rhombohedral Ca<sub>4</sub>Ag<sub>2</sub>ZnGa (space group #166) / DFT (r2SCAN) / field gradient Vzz (Ag): -0.45 ×10²¹ V/m² / field gradient's asymmetry (Ag): 0.00 / field gradient Vzz (Zn): -0.88 ×10²¹ V/m² / field gradient's asymmetry (Zn): 0.00 / quadrupole coupling size (Zn): 2.61 MHz / highest NQR line (Zn): 0.782 MHz